First-principles data

## MgMnMo2N4 (space group P2/c), at 600 K
r2SCAN results
cubic anharmonic force as a percentage of the harmonic force at classical thermal displacements: 14
four-phonon share of heat-carrying phonon scattering in per cent: 18
coherences' conductivity κC as a percentage of total lattice thermal conductivity: 4